DFT-r2SCAN run on Ba3Ta4O12 [I4/mmm, No. 139] finished: surface energy for the energetically favored orientation and termination = 0.51 J/m2, work function Φ for the most stable facet and termination = 1.37 eV
DFT-r2SCAN run on LiZr3Pd2N [Fd-3m, No. 227] finished: surface energy for the energetically favored orientation and termination = 1.08 J/m2, work function Φ for the most stable facet and termination = 2.98 eV
DFT-r2SCAN run on Fe7AlB6 [Pmma, No. 51], element: Al finished: surface energy for the energetically favored orientation and termination = 1.97 J/m2, work function Φ for the most stable facet and termination = 4.05 eV, aluminum share of the lowest-energy facet viewed down the surface normal = 89 %
DFT-PBEsol run on BaZnAl4Si2 [P4/mmm] finished: surface energy for the energetically favored orientation and termination = 0.56 J/m2, work function Φ for the most stable facet and termination = 1.78 eV
r2SCAN+rVV10 run on LiCuO2 [C2/m] finished: surface energy for the energetically favored orientation and termination = 0.29 J/m2
DFT-r2SCAN run on Sc4In2O [I4/mmm, No. 139] finished: surface energy for the energetically favored orientation and termination = 0.77 J/m2, work function Φ for the most stable facet and termination = 3.62 eV
DFT-r2SCAN run on ordered Ba0.1Ca0.9Ir2 [P-3m1, No. 164] finished: surface energy for the energetically favored orientation and termination = 0.30 J/m2, work function Φ for the most stable facet and termination = 1.50 eV
DFT-r2SCAN run on CsSr3Ni8Ge2As6 [P4/mmm, No. 123] finished: surface energy for the energetically favored orientation and termination = 0.22 J/m2, work function Φ for the most stable facet and termination = 2.01 eV
DFT-r2SCAN run on CsTi9C6O6 [C2/m, No. 12] finished: surface energy for the energetically favored orientation and termination = 0.21 J/m2, work function Φ for the most stable facet and termination = 1.83 eV
DFT-r2SCAN run on Hf3AlB4 [P-6m2], element: Al finished: surface energy for the energetically favored orientation and termination = 1.92 J/m2, work function Φ for the most stable facet and termination = 4.07 eV, aluminum share of the lowest-energy facet viewed down the surface normal = 93 %
DFT-PBEsol run on Ba6Sr4Ac2Cu3O6N6 [Immm, No. 71] finished: surface energy for the energetically favored orientation and termination = 0.26 J/m2
DFT-r2SCAN run on Pt8Zn [I4/mmm, No. 139] finished: surface energy for the energetically favored orientation and termination = 1.58 J/m2, work function Φ for the most stable facet and termination = 5.71 eV